## gaseous SiCl2BrI, name: bromodichloroiodosilane
r2SCAN-D4//ωB97X-D3(BJ) results
adiabatic IP: 9.61 eV

## tetragonal (P42/nmc) Hf0.75Zr0.25O2 with uncompensated vacancies on 4.69% of the O sites, stress-free, one quasi-random Hf24Zr8O61 cell
DFT (r2SCAN) results
remark: not checked against measurements; the tetragonal cell is distorted, and is tetragonal only on average
tr(ε_∞)/3: 5.41

## orthorhombic NiSi (Pnma, no. 62), free-standing 0.84 nm thick (001) film, 12 atomic layers, Si termination top and bottom, bulk-truncated d_12(Si–Ni) = 0.59 Å
RPBE on rescaled r2SCAN geometries results
remark: this method missed its lab check on elements' work functions
work function: 4.38 eV

## gas-phase dissociative ionization e⁻ + Ga(NEt2)3 → Ga(NEt2)2 + NEt2⁺ (rearranged) + 2 e⁻
ωB97M-V//ωB97X-D3(BJ) results
remark: not checked against measurements
thermochemical threshold at 0 K: 8.27 eV

## GaN, Ta atom occupying a Ga lattice site (Ta(Ga)), charge +2, atom: N with 1 Ta at 1.95 Å and 3 Ga at 2.03 Å, 1.9 Å from the defect
DFT (r2SCAN) results
ground-state Bader charge of N: -1.59 e
shift in the QTAIM atomic charge of N from its value in the defect-free crystal: 0.02 e

## hexagonal As4CaRh6 (P-6m2, no. 187), r2SCAN-relaxed structure
hybrid DFT (HSE06) results
Fermi velocity averaged over the Fermi surface: 4.36 ×10⁵ m/s

## oxygen vacancy near the a-HfO2/a-SiO2 interface, 0.8 Å into the amorphous SiO2 from interface 1, total charge +2, reaction: H in the O vacancy + H on a nearby anion → the vacancy + H2
r2SCAN + harmonic transition-state theory results
remark: one path at one site in one model; an end point may not be fully relaxed; may include a change elsewhere in the stack; more than one step, with one saddle converged; the products have a lower arrangement; only H's modes are counted; no tunnelling; not checked against measurements
ratio of reverse rate constants for H and D, k_r(H)/k_r(D), at 125 °C: 1.2
ratio of reverse rate constants for H and D, k_r(H)/k_r(D), at 400 °C: 1.4

## α-cristobalite SiO2(101) with 4.9 single silanols per nm², band of the Si-O stretch of OH bonded to Si (mixed with the motion of the slab's own bonds; 2 modes per cell) at the reacting site after the step Hf-O-H* + SiCl4 → Hf-O-SiCl3* + HCl (earlier: HfCl4 binds at O-H and loses Cl as HCl, then H2O replaces the grafted group's Cl with OH, releasing HCl (three times)), 1.6 nm² cell
DFT (PBEsol) results
remark: not checked against measurements; a dipole slope is far from the other methods'; the product may have lower forms; rough, from few k-points
I_IR per cell (in-plane, x + y): 120 km/mol

## an adlayer of CH3O on Si-terminated TiSi(210) (axes b < c < a), 0.97 nm² cell
r2SCAN+rVV10//rev-vdW-DF2 results
remark: not checked against measurements
adlayer formation energy per adsorbate at 9.2 nm⁻², from CH4(g), H2O(g) and H2(g): 0.33 eV
adlayer formation energy per adsorbate at 10.3 nm⁻², from CH4(g), H2O(g) and H2(g): 0.48 eV

## the gas-phase dissociative electron attachment e⁻ + HfH2Cl2 → HfHCl2⁻ + H
ωB97M-V//ωB97X-D3(BJ) results
remark: not checked against measurements
thermochemical threshold at 0 K: 2.28 eV

## amorphous InGaZnO4 of low density (5.24 g/cm³), In atom (bonded to 6 O; to 5 O without the defect; 2.57 Å from the defect) at an O vacancy holding two H (charge +2; as one H on metal and a hydroxyl; the missing O was bonded to 2 Ga and 1 Zn; nearest metals Ga at 1.9 Å, Ga at 1.9 Å, Zn at 2.6 Å, In at 3.6 Å and Ga at 3.8 Å)
HSE06 on r2SCAN geometries results
remark: such values missed their lab check, which had only other elements; a learned potential made the glass; the sign means little, as η is near 1
quadrupole coupling constant C_Q of ¹¹⁵In: 314 MHz

## a 4-atom Ti cluster on bare WC(0001), ending in W, unreacted with the surface
RPBE results
remark: the same calculation in r2SCAN+rVV10 missed its lab check
energy of the heaped or upright form less the flat-lying form: 2.13 eV

## w-ZnO:Mg with Mg at 33.3% of cation sites, (0001) epitaxial film, biaxial strain of 0%, alloy modelled by one Zn32Mg16O48 SQS, spatially uniform P reversal passing through hexagonal BN-like layers
HSE06 on r2SCAN+rVV10 geometries results
remark: not checked against measurements
activation barrier for ferroelectric switching: 237.1 meV per formula unit

## the reaction CCHNHC* → CCHNC* + H* on Ni(111)
harmonic transition-state theory on optB88-vdW//rev-vdW-DF2 results
remark: the same calculation in rev-vdW-DF2 missed its lab check on barriers
log₁₀ of the forward rate constant k_f (s⁻¹) at 200 °C: -1.3
log₁₀ of the forward rate constant k_f (s⁻¹) at 300 °C: 1.3
log₁₀ of the forward rate constant k_f (s⁻¹) at 400 °C: 3.1
log10 of the site-normalized backward rate constant in s⁻¹ at unit coverages, 300 °C: 0.4

## amorphous In2O3 (a-In2O3), O atom (bonded to 4 In; 3.43 Å from the defect) at an O vacancy holding one H (charge +1; as H on metal; the missing O was bonded to 3 In; nearest metals In at 1.6 Å, In at 2.2 Å, In at 2.4 Å, In at 3.1 Å and In at 3.8 Å)
DFT (r2SCAN) results
remark: such values missed their lab check; a learned potential made the glass; includes a lasting rearrangement of the glass; the sign means little, as η is near 1
¹⁷O quadrupole coupling C_Q (eQV_zz/h): 1.85 MHz
quadrupole asymmetry parameter η: 0.93

## Ni(CH3NC(CH3)NCH2) on the Al/Ni-terminated NiAl(110) surface
rev-vdW-DF2 results
remark: this method missed its lab check
formation energy relative to Ni(s), CH4(g), NH3(g) and H2(g): 4.63 eV

## hydrogen-passivated (2×1) reconstruction of the silicon (001) surface, outside the reaction site, reaction Cl* + H* → HCl(g) (recombinative desorption) at the two atoms of one dimer (Si-Cl and C-H), surface supercell of 2.36 nm²
HSE06-D3(BJ)//r2SCAN+rVV10 results
remark: r2SCAN+rVV10 missed its lab check on barriers; a lower path may exist
activation energy: 2.98 eV
reverse activation barrier measured from the adsorbed final state: 0.14 eV
maximum uphill energy along the full pathway through desorption, from any state to any later one: 3.29 eV

## Ga0.75Sc0.25N in the flat-layer P6_3/mmc-type hexagonal structure (planarity imposed), 50% of cation sites occupied by Al, stress-free, Al24Sc12Ga12N48 SQS supercell, one configuration
r2SCAN+rVV10 results
remark: not checked against measurements
energy relative to the wurtzite phase: 172.1 meV per formula unit

## dissociative electron ionisation of an isolated GeBr3I molecule into GeBr3⁺, atomic iodine and 2 outgoing electrons
PBE0-D3(BJ)//ωB97X-D3(BJ) results
remark: not checked against measurements
thermochemical threshold at 0 K: 10.54 eV

## gas-phase dissociative ionization e⁻ + Te(SiMe3)F → TeF⁺ + SiMe3 + 2 e⁻
ωB97M-V//ωB97X-D3(BJ) results
remark: not checked against measurements
thermochemical threshold at 0 K: 12.06 eV

## Ru(0001), with a full layer of H in fcc hollows, surface Ru atom (bonded to 2 H and 9 Ru, and to C of the adsorbate; 0.1 Å above the adsorbate-free surface's top heavy atom) beside intact adsorbed 3-hexyne, coverage 0.99 per nm²
PBEsol ΔSCF on r2SCAN+rVV10 geometries results
remark: its lab check passed, but had no case like this; at best metastable, as a reacted form is lower; a bond of the surface opens
ruthenium 3d5/2 electron binding energy below the Fermi level after calibration against a single experimental peak: 279.92 eV
Ru 3d5/2 BE shift from the substrate signal: -0.08 eV

## interstitial H in a stack of amorphous HfO2 between TaN(001) electrodes with 4.8 more O per nm², 1.8 Å from the electrode's outer plane at interface 1, 8.0×10¹³ per cm²
DFT (PBEsol) results
remark: one site in one model; only its sign was checked against measurements
change in n-type Schottky barrier height, ΔSBH_n (positive with rising EWF): 0.07 eV

## monoclinic As3W2 (C2/m, no. 12), structure optimized with r2SCAN, axes chosen so that a > c > b
r2SCAN + Boltzmann transport with a constant mean free path results
remark: this method missed its lab check; a component's sign depends on the scattering that is assumed; the bands' parts of the mean Hall coefficient nearly cancel, so unequal scattering could change even its sign
ordinary Hall coefficient R_0 in the weak-field limit at 295 K, averaged over directions (negative for electron-like carriers): -1.44 ×10⁻¹⁰ m³/C

## gaseous WOCl4(OMe2), name: tetrachloro(dimethyl ether)oxotungsten
binary-encounter-Bethe (BEB) theory on Hartree-Fock orbitals with an ωB97M-V threshold results
remark: not checked against measurements; Hartree-Fock's electronic state may differ from DFT's
peak total electron-impact ionisation cross-section: 23.3 Å²
electron energy at which the ionization cross section peaks: 79 eV